Relaxed structures from a DFT study of these cases:
- C on Ga's site with added H near the interface of SiO2 on the polar faces of GaN
- C on Ga's site near the interface of SiO2 on the polar faces of GaN

They can include metastable forms and reference structures, such as a clean host or a free molecule. Learned potentials proposed many of the starting structures, and made any amorphous part.

A periodic cell (CGa78H6N75O73Si33, net moment 1 μB), relaxed in r2SCAN:
266
Lattice="11.4786 0 0 -0.4415 11.4701 0 0.483 -0.349 25.1699" pbc="T T T"
N 2.287 8.852 0.417
N 8.452 7.204 0.496
N 4.586 11.12 0.587
N 9.369 4.185 0.694
N 6.24 4.881 0.729
N 3.206 5.735 0.699
N 0.103 6.483 0.704
N 5.402 8.014 0.667
N 1.875 0.464 0.841
N 0.996 3.472 0.845
N 10.697 9.567 0.818
N 7.714 10.362 0.828
N 10.304 1.193 0.902
N 7.186 1.93 0.89
N 4.097 2.729 0.958
Ga 1.865 7.065 1.247
Ga 10.242 7.739 1.244
Ga 4.057 9.353 1.186
Ga 3.707 0.888 1.334
Ga 8.002 5.436 1.254
Ga 4.984 6.2 1.342
Ga 7.193 8.554 1.296
Ga 1.015 10.093 1.308
Ga 6.749 0.118 1.372
Ga 8.966 2.435 1.433
Ga 2.749 4 1.429
Ga 11.109 4.743 1.356
Ga 0.552 1.707 1.499
Ga 5.867 3.19 1.516
Ga 9.444 10.893 1.488
N 8.043 5.499 3.246
N 1.879 7.048 3.235
N 10.235 7.78 3.236
N 7.182 8.543 3.246
N 4.067 9.328 3.183
N 6.738 0.127 3.334
N 3.662 0.896 3.319
N 11.131 4.726 3.317
N 4.967 6.251 3.28
N 1.003 10.075 3.271
N 0.567 1.681 3.42
N 8.936 2.44 3.388
N 5.851 3.196 3.432
N 2.75 3.98 3.364
N 9.403 10.849 3.413
Ga 5.396 8.054 3.843
Ga 3.199 5.775 3.93
Ga 0.1 6.527 3.898
Ga 8.488 7.266 3.919
Ga 2.331 8.818 3.906
Ga 10.727 9.543 3.943
Ga 4.528 11.084 3.936
Ga 1.898 0.38 3.96
Ga 10.273 1.172 4.027
Ga 7.173 1.907 4.007
Ga 4.067 2.681 3.999
Ga 0.985 3.478 3.998
Ga 9.358 4.245 3.959
Ga 6.297 5.004 3.965
Ga 7.619 10.318 3.955
N 5.405 8.056 5.785
N 1.883 0.378 5.915
N 7.151 1.926 5.947
N 0.986 3.465 5.933
N 9.349 4.25 5.912
N 6.28 5.018 5.918
N 3.215 5.77 5.883
N 0.1 6.528 5.875
N 8.475 7.283 5.889
N 2.337 8.825 5.873
N 10.733 9.556 5.9
N 7.612 10.321 5.918
N 4.533 11.086 5.905
N 10.268 1.159 5.976
N 4.062 2.69 5.954
Ga 8.921 2.455 6.539
Ga 11.13 4.732 6.529
Ga 4.972 6.319 6.514
Ga 1.884 7.037 6.491
Ga 10.235 7.794 6.538
Ga 7.127 8.54 6.512
Ga 4.117 9.291 6.498
Ga 9.391 10.809 6.547
Ga 6.737 0.135 6.559
Ga 3.643 0.882 6.555
Ga 0.582 1.669 6.568
Ga 5.837 3.237 6.559
Ga 2.744 4.002 6.558
Ga 8.031 5.516 6.588
Ga 1.008 10.074 6.569
N 1.896 7.037 8.417
N 6.75 0.155 8.513
N 3.669 0.836 8.509
N 0.601 1.655 8.526
N 8.903 2.454 8.464
N 5.819 3.315 8.51
N 2.752 4.051 8.5
N 11.125 4.712 8.469
N 5.054 6.639 8.509
N 10.16 7.801 8.496
N 6.82 8.464 8.509
N 4.355 9.081 8.493
N 1.055 10.052 8.545
N 9.372 10.756 8.499
N 8.004 5.517 8.551
C 5.41 8.058 8.77
Ga 10.236 1.148 9.015
Ga 0.109 6.526 8.997
Ga 7.138 1.981 9.137
Ga 4.05 2.716 9.065
Ga 9.352 4.225 9.133
Ga 2.401 8.743 9.143
Ga 4.585 11.043 9.142
Ga 1.911 0.373 9.229
Ga 0.979 3.469 9.186
Ga 3.24 5.855 9.195
Ga 8.373 7.293 9.226
Ga 10.74 9.524 9.21
Ga 7.574 10.295 9.183
Ga 6.235 5.104 9.271
N 10.214 1.165 10.888
N 3.973 2.741 10.944
N 0.215 6.524 10.857
N 7.111 1.949 11.079
N 9.343 4.209 11.064
N 3.252 5.77 11.104
N 2.406 8.792 11.061
N 7.714 10.329 11.109
N 4.532 11.106 11.099
N 0.891 3.425 11.2
N 8.477 7.278 11.184
N 10.792 9.48 11.239
N 1.922 0.393 11.274
N 6.193 4.97 11.263
Ga 11.097 4.843 11.601
Ga 4.176 9.274 11.568
Ga 6.788 0.138 11.7
Ga 3.752 1.019 11.72
Ga 0.42 1.558 11.694
Ga 8.911 2.414 11.661
Ga 5.706 3.122 11.723
Ga 10.328 7.592 11.659
N 5.478 8.049 11.716
Ga 9.515 10.883 11.681
Ga 2.716 4.002 11.786
Ga 8 5.452 11.779
Ga 1.902 7.002 11.769
Ga 1.114 10.011 11.893
Ga 7.242 8.608 12.005
Ga 4.916 6.283 12.086
O 10.626 6.046 13.05
O 10.935 0.316 13.185
O 4.886 2.041 13.199
H 2.705 3.963 13.312
H 1.686 6.927 13.277
O 6.7 -0.154 13.448
O 8.975 2.048 13.432
O 8.186 5.308 13.566
O 1.507 9.739 13.635
O 7.651 9.037 13.742
O 4.757 6.129 13.912
Si 9.609 5.589 14.25
Si 9.839 0.974 14.266
Si 7.139 10.406 14.443
Si 4.97 2.428 14.804
O 6.104 3.604 14.871
O 3.211 8.055 14.883
Si 2.413 9.462 14.926
O 8.495 11.239 14.858
O 10.154 4.275 14.992
O 3.558 10.624 14.96
Si 3.915 6.627 15.186
O 3.53 2.959 15.312
O 9.625 6.841 15.276
O 10.63 1.711 15.461
O 2.736 5.523 15.463
O 5.415 1.195 15.738
O 0.993 3.507 15.731
O 6.119 10.246 15.712
Si 10.906 3.226 15.961
Si 2.501 4.014 15.984
O 7.375 5.837 16.034
Si 4.747 11.072 15.974
Si 6.791 4.306 16.163
O 1.539 9.521 16.277
Si 8.523 6.94 16.443
O 4.775 6.791 16.596
O 7.917 3.295 16.724
O 8.182 8.512 16.678
O 10.505 9.854 16.857
O 5.628 4.433 17.292
O 10.358 3.347 17.498
Si 0.506 9.569 17.491
Si 9.027 9.638 17.497
O 4.242 10.8 17.488
O 2.676 4.009 17.571
O 8.119 10.962 17.701
Si 5.278 5.913 17.882
O 9.125 6.45 17.866
Si 8.828 3.194 18.069
O 0.532 8.15 18.297
O 0.932 10.774 18.51
O 6.613 6.408 18.707
O 8.58 1.808 18.846
Si 2.759 4.828 18.944
Si 4.88 -0.181 19.019
Si 8.015 0.305 19.008
O 4.082 5.771 18.955
O 9.38 9.173 19.017
O 8.37 4.351 19.119
Si 8.151 5.959 19.069
O 6.424 0.266 19.157
O 1.469 5.78 19.172
O 3.997 1.159 19.279
Si 1.008 7.276 19.578
Si 1.199 -0.161 20.039
O 2.88 3.65 20.023
O 4.024 10.044 20.002
O 2.291 8.016 20.229
O 1.649 1.375 20.279
Si 3.122 2.083 20.296
Si 9.439 10.09 20.359
O 8.149 11.057 20.354
O 8.618 6.623 20.459
O 10.695 11.099 20.453
O 11.256 7.111 20.646
Si 2.871 9.357 20.927
O 1.665 10.428 21.041
Si 9.797 7.356 21.293
O 9.518 8.943 21.483
O 3.956 2.168 21.675
O 5.351 0.022 22.322
O 3.24 8.924 22.46
Si 4.835 1.457 22.803
O 9.68 6.745 22.82
O 5.734 8.948 23.385
O 4.912 4.449 23.499
O 11.062 4.57 23.534
O 2.317 5.04 23.541
O 1.107 7.643 23.494
O 6.05 2.22 23.571
O 9.767 2.216 23.614
O 8.36 4.406 23.619
O 6.979 6.555 23.635
O 1.119 1.194 23.725
O 7.791 -0.253 23.785
O 4.28 6.895 23.779
O 8.324 8.63 23.818
Si 2.273 8.7 23.761
O 9.918 10.647 23.815
Ga 5.606 10.687 23.764
Ga 0.75 5.892 23.908
Si 8.534 7.043 23.923
O 1.625 10.198 23.86
O 3.703 1.013 23.95
Si 9.785 3.757 24.037
Ga 6.601 3.99 23.95
Ga 10.855 0.89 24.095
Si 3.769 5.372 24.07
Si 5.736 7.547 24.064
Si 2.305 0.274 24.249
Si 8.449 10.166 24.227
H 7.641 1.553 25.033
H 1.487 3.067 24.991
H 11.123 9.34 24.971
H 4.66 2.409 25.112

A periodic cell (CGa78H6N75O73Si33, charge -1), relaxed in r2SCAN:
266
Lattice="11.4786 0 0 -0.4415 11.4701 0 0.483 -0.349 25.1699" pbc="T T T"
N 2.314 8.862 0.415
N 8.473 7.219 0.499
N 4.611 11.129 0.591
N 9.392 4.197 0.685
N 6.264 4.891 0.72
N 3.227 5.744 0.697
N 0.127 6.494 0.706
N 5.425 8.025 0.668
N 1.905 0.476 0.836
N 1.018 3.482 0.836
N 10.727 9.581 0.82
N 7.739 10.373 0.829
N 10.328 1.204 0.898
N 7.212 1.94 0.88
N 4.122 2.735 0.946
Ga 4.084 9.361 1.203
Ga 8.025 5.448 1.26
Ga 5.007 6.208 1.347
Ga 1.89 7.077 1.258
Ga 10.267 7.752 1.254
Ga 7.213 8.566 1.313
Ga 1.048 10.103 1.318
Ga 6.774 0.131 1.381
Ga 3.735 0.898 1.351
Ga 8.989 2.448 1.433
Ga 2.773 4.006 1.427
Ga 11.132 4.754 1.359
Ga 0.579 1.718 1.498
Ga 5.891 3.199 1.511
Ga 9.47 10.905 1.492
N 8.068 5.516 3.24
N 1.907 7.067 3.234
N 10.259 7.794 3.238
N 4.104 9.335 3.193
N 6.766 0.142 3.332
N 3.694 0.904 3.322
N 11.156 4.741 3.312
N 4.991 6.257 3.273
N 7.203 8.557 3.257
N 1.042 10.084 3.277
N 0.597 1.691 3.412
N 8.962 2.458 3.379
N 5.876 3.203 3.417
N 2.774 3.983 3.351
N 9.433 10.864 3.411
Ga 3.222 5.779 3.934
Ga 0.13 6.541 3.905
Ga 8.511 7.28 3.932
Ga 5.42 8.047 3.877
Ga 2.374 8.829 3.934
Ga 10.76 9.558 3.946
Ga 1.929 0.394 3.969
Ga 10.3 1.192 4.024
Ga 7.199 1.923 4.012
Ga 4.096 2.694 4.008
Ga 1.01 3.491 3.998
Ga 9.381 4.263 3.964
Ga 6.321 5.009 3.969
Ga 7.647 10.338 3.964
Ga 4.56 11.093 3.954
N 5.434 8.02 5.815
N 1.918 0.395 5.916
N 7.183 1.942 5.941
N 1 3.478 5.923
N 9.372 4.274 5.908
N 6.314 5.01 5.893
N 3.218 5.764 5.856
N 0.128 6.548 5.872
N 8.496 7.309 5.899
N 2.404 8.842 5.903
N 10.776 9.576 5.894
N 7.647 10.349 5.916
N 4.571 11.096 5.912
N 10.297 1.187 5.963
N 4.088 2.7 5.953
Ga 8.946 2.48 6.543
Ga 11.151 4.751 6.532
Ga 1.926 7.042 6.502
Ga 10.266 7.815 6.533
Ga 7.14 8.569 6.508
Ga 4.204 9.294 6.542
Ga 9.437 10.839 6.532
Ga 6.766 0.163 6.581
Ga 3.68 0.894 6.571
Ga 0.613 1.686 6.569
Ga 5.864 3.249 6.58
Ga 2.758 4.01 6.57
Ga 8.036 5.531 6.591
Ga 4.974 6.256 6.6
Ga 1.057 10.088 6.576
N 1.931 7.052 8.418
N 6.786 0.203 8.531
N 3.684 0.872 8.52
N 0.627 1.668 8.518
N 8.934 2.492 8.466
N 5.849 3.254 8.518
N 2.7 3.994 8.499
N 11.13 4.741 8.469
N 7.995 5.552 8.55
N 4.928 6.202 8.462
N 10.197 7.837 8.483
N 6.983 8.671 8.475
N 4.485 9.261 8.508
N 1.11 10.071 8.539
N 9.481 10.833 8.477
Ga 10.288 1.214 9.02
Ga 0.144 6.554 8.987
Ga 4.056 2.739 9.073
Ga 9.35 4.272 9.136
C 5.699 8.736 9.149
Ga 2.466 8.754 9.149
Ga 1.938 0.395 9.236
Ga 7.166 2.011 9.151
Ga 0.972 3.475 9.187
Ga 3.258 5.78 9.188
Ga 8.413 7.323 9.183
Ga 10.8 9.553 9.199
Ga 7.718 10.467 9.16
Ga 4.595 11.145 9.236
Ga 6.179 5.082 9.263
N 5.713 8.633 10.432
N 0.179 6.538 10.848
N 10.248 1.236 10.893
N 3.969 2.753 10.955
N 2.41 8.78 11.029
N 7.104 2.014 11.094
N 9.313 4.247 11.072
N 3.18 5.748 11.12
N 8.482 7.307 11.148
N 7.8 10.488 11.091
N 0.874 3.451 11.201
N 10.817 9.512 11.226
N 4.528 11.074 11.177
N 1.935 0.413 11.279
N 6.133 5.065 11.309
Ga 11.075 4.862 11.595
Ga 10.33 7.631 11.639
Ga 6.76 0.199 11.697
Ga 3.783 1.016 11.742
Ga 0.455 1.598 11.699
Ga 8.906 2.444 11.673
Ga 5.685 3.192 11.733
Ga 1.866 7.015 11.748
Ga 7.278 8.721 11.703
Ga 4.247 8.983 11.692
Ga 9.59 10.955 11.671
Ga 2.696 3.998 11.803
Ga 7.951 5.488 11.786
Ga 1.173 10.015 11.868
Ga 4.753 6.395 12.202
O 10.62 6.047 13.063
O 10.979 0.349 13.193
O 4.851 2.07 13.213
H 2.647 3.905 13.33
H 1.643 6.967 13.26
O 8.956 2.004 13.436
O 6.701 0.006 13.464
O 7.269 8.99 13.522
O 8.18 5.294 13.572
O 1.462 9.702 13.631
O 4.687 6.063 14.022
Si 9.812 0.911 14.246
Si 9.605 5.563 14.247
Si 7.043 10.389 14.332
O 8.514 11.062 14.701
Si 4.939 2.42 14.812
O 6.075 3.591 14.897
Si 2.367 9.445 14.922
O 3.521 10.6 14.948
O 10.15 4.241 14.991
O 3.134 8.021 14.98
O 3.505 2.946 15.344
Si 3.824 6.59 15.27
O 9.596 6.8 15.298
O 10.509 1.642 15.511
O 2.634 5.49 15.534
O 5.371 1.178 15.748
O 6.087 10.232 15.652
O 0.953 3.392 15.755
Si 4.715 11.051 15.947
Si 10.852 3.163 15.966
Si 2.442 3.96 16.012
O 7.309 5.838 16.049
Si 6.748 4.299 16.181
O 1.482 9.56 16.267
Si 8.477 6.917 16.444
O 8.141 8.497 16.645
O 7.894 3.305 16.735
O 4.684 6.751 16.684
O 10.452 9.856 16.859
O 5.599 4.4 17.328
O 10.326 3.322 17.511
Si 0.459 9.577 17.483
Si 8.967 9.629 17.474
O 4.228 10.763 17.469
O 2.625 3.944 17.603
O 8.051 10.951 17.676
Si 5.225 5.862 17.941
O 9.063 6.444 17.879
Si 8.796 3.182 18.079
O 0.498 8.157 18.291
O 0.883 10.779 18.508
O 8.533 1.79 18.843
O 6.562 6.37 18.76
Si 4.824 -0.184 18.99
Si 7.955 0.291 18.991
Si 2.693 4.777 18.966
O 4.042 5.681 19.023
O 9.307 9.158 18.996
O 8.349 4.333 19.14
O 1.416 5.76 19.14
Si 8.11 5.939 19.092
O 6.365 0.272 19.151
O 3.93 1.157 19.226
Si 0.983 7.263 19.557
O 3.95 10.062 19.992
Si 1.145 -0.206 20.051
O 2.757 3.608 20.06
O 2.295 7.964 20.194
Si 3.088 2.051 20.3
Si 9.379 10.075 20.337
O 8.083 11.033 20.334
O 1.637 1.303 20.352
O 10.626 11.097 20.425
O 8.6 6.603 20.474
O 11.238 7.114 20.635
Si 2.829 9.317 20.91
O 1.561 10.314 21.031
Si 9.782 7.349 21.291
O 9.484 8.935 21.463
O 4.003 2.153 21.626
O 5.364 0.013 22.331
O 3.238 8.896 22.432
Si 4.863 1.461 22.785
O 9.688 6.755 22.822
O 5.742 8.957 23.384
O 6.081 2.231 23.536
O 4.926 4.452 23.498
O 11.08 4.59 23.524
O 2.337 5.06 23.534
O 1.115 7.661 23.504
O 9.801 2.229 23.602
O 8.38 4.408 23.605
O 6.998 6.566 23.637
O 1.14 1.195 23.719
O 7.811 -0.246 23.78
O 4.303 6.901 23.778
O 8.338 8.643 23.816
Si 2.297 8.704 23.762
O 1.68 10.215 23.847
Ga 5.625 10.694 23.78
O 9.937 10.656 23.808
O 3.717 1.052 23.929
Ga 6.62 3.999 23.948
Ga 0.77 5.906 23.918
Si 8.55 7.058 23.933
Si 9.808 3.769 24.032
Ga 10.877 0.898 24.098
Si 3.788 5.38 24.073
Si 5.755 7.559 24.07
Si 2.336 0.29 24.248
Si 8.47 10.177 24.231
H 7.67 1.558 25.024
H 1.506 3.078 24.983
H 11.156 9.35 24.973
H 4.674 2.406 25.101

A periodic cell (CGa78H6N75O73Si33, net moment 1 μB), relaxed in r2SCAN:
266
Lattice="11.4786 0 0 -0.4415 11.4701 0 0.483 -0.349 25.1699" pbc="T T T"
N 2.304 8.856 0.429
N 8.462 7.21 0.509
N 4.598 11.122 0.601
N 9.381 4.191 0.698
N 6.253 4.885 0.734
N 3.218 5.739 0.709
N 0.117 6.49 0.718
N 5.413 8.018 0.68
N 1.894 0.467 0.846
N 1.007 3.475 0.844
N 10.714 9.571 0.835
N 7.725 10.363 0.844
N 10.316 1.193 0.909
N 7.201 1.93 0.893
N 4.11 2.726 0.957
Ga 4.074 9.354 1.21
Ga 8.015 5.441 1.266
Ga 1.88 7.072 1.265
Ga 10.253 7.742 1.262
Ga 7.201 8.556 1.321
Ga 1.036 10.094 1.323
Ga 6.761 0.119 1.388
Ga 3.723 0.888 1.354
Ga 8.979 2.44 1.435
Ga 2.762 3.999 1.429
Ga 11.123 4.748 1.363
Ga 4.996 6.203 1.356
Ga 0.567 1.709 1.5
Ga 5.88 3.191 1.514
Ga 9.457 10.895 1.501
N 1.897 7.059 3.25
N 4.096 9.323 3.21
N 6.757 0.126 3.349
N 3.685 0.89 3.334
N 11.148 4.734 3.321
N 8.06 5.509 3.255
N 4.981 6.25 3.29
N 10.246 7.783 3.256
N 7.19 8.544 3.272
N 1.032 10.071 3.289
N 0.586 1.681 3.42
N 8.955 2.448 3.387
N 5.867 3.192 3.424
N 2.764 3.975 3.358
N 9.421 10.849 3.426
Ga 3.211 5.77 3.937
Ga 0.12 6.533 3.911
Ga 8.497 7.273 3.948
Ga 5.411 8.039 3.892
Ga 2.366 8.821 3.943
Ga 1.917 0.381 3.968
Ga 10.29 1.179 4.023
Ga 7.192 1.911 4.005
Ga 4.085 2.684 4.001
Ga 1 3.48 3.997
Ga 9.375 4.254 3.963
Ga 6.313 4.999 3.968
Ga 10.751 9.545 3.953
Ga 7.636 10.317 3.976
Ga 4.55 11.077 3.963
N 5.423 8.01 5.844
N 1.904 0.379 5.92
N 7.181 1.927 5.939
N 0.99 3.465 5.928
N 9.37 4.264 5.914
N 6.31 4.995 5.899
N 3.208 5.755 5.867
N 0.121 6.54 5.888
N 8.478 7.304 5.931
N 2.4 8.833 5.925
N 10.77 9.56 5.909
N 7.636 10.319 5.941
N 4.563 11.075 5.936
N 10.288 1.169 5.97
N 4.079 2.689 5.951
Ga 8.945 2.468 6.532
Ga 11.148 4.743 6.532
Ga 1.917 7.037 6.507
Ga 10.256 7.803 6.545
Ga 9.428 10.821 6.534
Ga 6.766 0.15 6.566
Ga 3.664 0.884 6.553
Ga 0.603 1.672 6.562
Ga 5.859 3.227 6.557
Ga 2.748 3.996 6.558
Ga 8.034 5.516 6.587
Ga 4.969 6.239 6.592
Ga 7.116 8.552 6.56
Ga 4.195 9.275 6.576
Ga 1.049 10.075 6.585
N 1.934 7.053 8.434
N 6.794 0.189 8.518
N 3.666 0.869 8.503
N 0.619 1.655 8.52
N 8.94 2.481 8.461
N 5.849 3.224 8.504
N 2.694 3.987 8.498
N 11.135 4.736 8.478
N 4.94 6.188 8.463
N 10.189 7.821 8.503
N 9.465 10.809 8.487
N 8.001 5.534 8.556
N 6.922 8.636 8.581
N 4.47 9.229 8.597
N 1.104 10.056 8.559
Ga 10.282 1.193 9.011
Ga 4.052 2.728 9.048
Ga 0.146 6.548 8.998
Ga 7.181 1.993 9.126
Ga 9.36 4.256 9.128
Ga 3.256 5.773 9.145
Ga 1.928 0.384 9.231
Ga 0.966 3.46 9.176
Ga 6.196 5.039 9.204
Ga 8.409 7.303 9.204
Ga 2.461 8.749 9.182
Ga 10.791 9.539 9.208
Ga 7.702 10.441 9.165
Ga 4.599 11.171 9.18
C 5.64 8.661 9.268
N 5.622 8.475 10.574
N 10.245 1.216 10.887
N 3.976 2.764 10.936
N 0.214 6.544 10.863
N 7.14 1.99 11.071
N 9.337 4.237 11.069
N 3.19 5.758 11.095
N 2.412 8.802 11.075
N 7.784 10.455 11.092
N 4.542 11.181 11.107
N 0.876 3.44 11.212
N 8.486 7.292 11.163
N 10.805 9.502 11.241
N 1.931 0.412 11.284
N 6.188 4.972 11.276
Ga 11.091 4.867 11.598
Ga 6.787 0.196 11.689
Ga 3.753 1.043 11.729
Ga 0.441 1.579 11.712
Ga 8.929 2.437 11.668
Ga 5.714 3.097 11.712
Ga 10.338 7.619 11.657
Ga 7.274 8.697 11.73
Ga 4.184 9.318 11.715
Ga 9.575 10.94 11.673
Ga 2.676 3.966 11.773
Ga 7.995 5.473 11.778
Ga 1.89 7.038 11.777
Ga 1.136 10.024 11.899
Ga 4.778 5.978 12.098
O 10.608 6.063 13.052
O 10.985 0.352 13.183
O 4.865 2.063 13.202
H 2.771 3.969 13.302
H 1.69 6.925 13.286
O 6.686 -0.021 13.447
O 8.949 1.995 13.428
O 7.258 8.968 13.541
O 8.165 5.312 13.565
O 1.438 9.738 13.658
O 4.797 6.357 13.847
Si 9.819 0.915 14.243
Si 9.592 5.58 14.242
Si 7.04 10.38 14.334
O 8.515 11.063 14.68
Si 4.947 2.42 14.808
O 6.038 3.641 14.878
O 10.135 4.242 14.948
Si 2.364 9.495 14.939
O 3.128 8.066 14.97
O 3.518 10.649 14.959
Si 3.893 6.669 15.176
O 3.492 2.902 15.327
O 2.792 5.469 15.336
O 9.609 6.818 15.285
O 10.546 1.661 15.482
O 5.417 1.196 15.741
O 0.963 3.476 15.681
O 6.087 10.236 15.652
Si 10.871 3.191 15.929
Si 2.472 3.998 15.938
O 7.349 5.833 16.041
Si 4.727 11.072 15.959
Si 6.761 4.305 16.172
O 1.501 9.592 16.293
Si 8.501 6.934 16.445
O 4.762 6.766 16.575
O 8.158 8.511 16.646
O 7.892 3.284 16.699
O 10.466 9.872 16.853
O 5.612 4.422 17.316
O 10.336 3.352 17.467
O 2.612 4.084 17.522
Si 0.465 9.597 17.501
Si 8.986 9.643 17.48
O 4.247 10.783 17.476
O 8.064 10.962 17.668
Si 5.255 5.907 17.885
O 9.098 6.465 17.873
Si 8.808 3.192 18.044
O 0.504 8.168 18.291
O 0.881 10.795 18.529
O 6.586 6.411 18.708
O 8.568 1.805 18.818
Si 2.719 4.844 18.927
O 4.046 5.783 18.943
Si 4.856 -0.181 19.006
Si 7.982 0.311 18.985
O 9.338 9.185 19.002
O 6.392 0.294 19.148
O 8.344 4.349 19.091
Si 8.125 5.958 19.071
O 3.95 1.148 19.247
O 1.433 5.793 19.179
Si 0.978 7.296 19.577
O 2.853 3.637 19.971
O 4.003 10.049 19.995
Si 1.168 -0.158 20.066
O 2.269 8.026 20.218
O 1.627 1.375 20.308
Si 3.104 2.078 20.284
O 8.117 11.067 20.329
Si 9.401 10.093 20.352
O 8.596 6.604 20.465
O 10.664 11.091 20.479
O 11.226 7.139 20.641
Si 2.856 9.359 20.927
O 1.646 10.425 21.049
Si 9.766 7.358 21.296
O 9.457 8.942 21.47
O 3.972 2.172 21.642
O 5.351 0.023 22.329
O 3.242 8.915 22.45
Si 4.84 1.467 22.79
O 9.671 6.753 22.822
O 5.733 8.957 23.398
O 4.92 4.46 23.504
O 11.067 4.587 23.537
O 2.328 5.046 23.549
O 1.119 7.65 23.506
O 6.058 2.231 23.55
O 9.785 2.223 23.618
O 8.37 4.409 23.622
O 6.982 6.56 23.647
O 1.125 1.188 23.73
O 7.798 -0.25 23.796
O 4.284 6.905 23.792
O 8.324 8.634 23.831
Si 2.293 8.699 23.769
O 9.923 10.646 23.823
Ga 5.61 10.697 23.777
O 3.702 1.04 23.937
Ga 0.763 5.9 23.925
Si 8.535 7.048 23.939
O 1.656 10.202 23.864
Si 9.796 3.765 24.043
Ga 6.609 3.997 23.955
Ga 10.862 0.889 24.104
Si 3.778 5.379 24.082
Si 5.742 7.556 24.079
Si 8.455 10.168 24.242
Si 2.32 0.28 24.254
H 7.66 1.544 25.036
H 1.495 3.071 24.991
H 11.142 9.341 24.987
H 4.665 2.395 25.111
